Computed values

beta-NaFeO2-type MgSiN2 | DFT-r2SCAN | volume 11 Å³/atom